| formula | space group | functional | result |
|---|---|---|---|
| K2AlH4F | P4/mmm | DFT-r2SCAN | electron occupation of the 3p subshell per potassium atom 6.0; mean energy of the filled potassium 3p states measured from the valence band edge -13.63 eV; electron occupation of the 3p subshell per aluminum atom 1.6; mean energy of the filled aluminum 3p states measured from the valence band edge -3.10 eV; electron occupation of the 1s subshell per hydrogen atom 1.4; mean energy of the filled hydrogen 1s states measured from the valence band edge -2.16 eV |
| Sr3Se2S | P-3m1 | r²SCAN+rVV10 | electron occupation of the 4p subshell per selenium atom 5.5; mean energy of the filled selenium 4p states measured from the valence band edge -1.12 eV; electron occupation of the 3p subshell per sulfur atom 5.5; mean energy of the filled sulfur 3p states measured from the valence band edge -1.42 eV |
| La3O3(PO4) | C2/m | DFT-r2SCAN | electron occupation of the 2p subshell per oxygen atom 4.8; mean energy of the filled oxygen 2p states measured from the valence band edge -1.83 eV |
| C4H5ON2Br | P-1 | r²SCAN+rVV10 | electron occupation of the 2p subshell per nitrogen atom 3.8; mean energy of the filled nitrogen 2p states measured from the valence band edge -4.60 eV; electron occupation of the 4p subshell per bromine atom 5.0; mean energy of the filled bromine 4p states measured from the valence band edge -2.92 eV |
| C11H12F2N4O3 | P21 | r²SCAN+rVV10 | electron occupation of the 2p subshell per carbon atom 2.4; mean energy of the filled carbon 2p states measured from the valence band edge -6.10 eV; electron occupation of the 1s subshell per hydrogen atom 0.6; mean energy of the filled hydrogen 1s states measured from the valence band edge -6.51 eV; electron occupation of the 2p subshell per oxygen atom 4.6; mean energy of the filled oxygen 2p states measured from the valence band edge -4.54 eV |
| NiGeSbO6 | P-31c | r²SCAN+U | electron occupation of the 3d subshell per nickel atom 8.1; mean energy of the filled nickel 3d states measured from the valence band edge -2.55 eV; electron occupation of the 4s subshell per germanium atom 0.6; mean energy of the filled germanium 4s states measured from the valence band edge -7.77 eV; electron occupation of the 4p subshell per germanium atom 0.9; mean energy of the filled germanium 4p states measured from the valence band edge -4.69 eV |
| quadruple perovskite CaCu3Mn4O12 | - | r²SCAN+U | electron occupation of the 3d subshell per copper atom 9.2; mean energy of the filled copper 3d states measured from the valence band edge -2.31 eV; electron occupation of the 3d subshell per manganese atom 4.8; mean energy of the filled manganese 3d states measured from the valence band edge -4.86 eV; electron occupation of the 2p subshell per oxygen atom 5.0; mean energy of the filled oxygen 2p states measured from the valence band edge -3.91 eV |
| Ca2CrSbO6 | P21/c | r²SCAN+U | electron occupation of the 3d subshell per chromium atom 4.1; mean energy of the filled chromium 3d states measured from the valence band edge -2.35 eV; electron occupation of the 5s subshell per antimony atom 0.6; mean energy of the filled antimony 5s states measured from the valence band edge -8.76 eV; electron occupation of the 5p subshell per antimony atom 1.1; mean energy of the filled antimony 5p states measured from the valence band edge -5.59 eV |
| ScNi9Sb2 | P4/mmm | DFT-r2SCAN | electron occupation of the 3d subshell per scandium atom 2.0; centre of gravity of the occupied Sc 3d states with respect to the Fermi energy -2.61 eV; electron occupation of the 3d subshell per nickel atom 8.9; centre of gravity of the occupied Ni 3d states with respect to the Fermi energy -1.97 eV; electron occupation of the 5s subshell per antimony atom 1.6; centre of gravity of the occupied Sb 5s states with respect to the Fermi energy -11.07 eV |
| YbNiGa | Pnma | DFT-r2SCAN | electron occupation of the 5d subshell per ytterbium atom 2.0; centre of gravity of the occupied Yb 5d states with respect to the Fermi energy -3.09 eV; electron occupation of the 4f subshell per ytterbium atom 13.6; centre of gravity of the occupied Yb 4f states with respect to the Fermi energy -0.37 eV; electron occupation of the 3d subshell per nickel atom 8.9; centre of gravity of the occupied Ni 3d states with respect to the Fermi energy -1.77 eV |
| Pt4AgZn5 | P4/mmm | DFT-r2SCAN | electron occupation of the 5d subshell per platinum atom 9.3; centre of gravity of the occupied Pt 5d states with respect to the Fermi energy -3.49 eV; electron occupation of the 4d subshell per silver atom 9.9; centre of gravity of the occupied Ag 4d states with respect to the Fermi energy -5.47 eV; electron occupation of the 3d subshell per zinc atom 10; centre of gravity of the occupied Zn 3d states with respect to the Fermi energy -7.56 eV |
| CsCoAcF6 | Imma | r²SCAN+U | electron occupation of the 5f subshell per actinium atom 0.4; mean energy of the filled actinium 5f states measured from the valence band edge -3.79 eV; electron occupation of the 2p subshell per fluorine atom 5.6; mean energy of the filled fluorine 2p states measured from the valence band edge -3.53 eV |
| Ti6NbPt5 | P2/m | DFT-r2SCAN | electron occupation of the 3d subshell per titanium atom 2.8; centre of gravity of the occupied Ti 3d states with respect to the Fermi energy -2.19 eV; electron occupation of the 4d subshell per niobium atom 4.6; centre of gravity of the occupied Nb 4d states with respect to the Fermi energy -1.59 eV; electron occupation of the 5d subshell per platinum atom 8.9; centre of gravity of the occupied Pt 5d states with respect to the Fermi energy -4.19 eV |
| BaGdCl5 | C2/c | r²SCAN+rVV10 | electron occupation of the 5p subshell per barium atom 6.0; mean energy of the filled barium 5p states measured from the valence band edge -11.05 eV; electron occupation of the 5d subshell per gadolinium atom 1.6; electron occupation of the 4f subshell per gadolinium atom 7.1; mean energy of the filled gadolinium 4f states measured from the valence band edge -3.75 eV; electron occupation of the 3p subshell per chlorine atom 5.6 |
| Pd2Ag8Au | C2/m | DFT-r2SCAN | electron occupation of the 4d subshell per palladium atom 9.5; centre of gravity of the occupied Pd 4d states with respect to the Fermi energy -2.13 eV; electron occupation of the 4d subshell per silver atom 9.9; centre of gravity of the occupied Ag 4d states with respect to the Fermi energy -4.64 eV; electron occupation of the 5d subshell per gold atom 9.8; centre of gravity of the occupied Au 5d states with respect to the Fermi energy -4.36 eV |
| Cs2AgI | Cmcm | r²SCAN+rVV10 | electron occupation of the 5p subshell per cesium atom 6.0; centre of gravity of the occupied Cs 5p states with respect to the Fermi energy -10.43 eV; electron occupation of the 4d subshell per silver atom 10; centre of gravity of the occupied Ag 4d states with respect to the Fermi energy -4.36 eV; electron occupation of the 5p subshell per iodine atom 5.7; centre of gravity of the occupied I 5p states with respect to the Fermi energy -3.96 eV |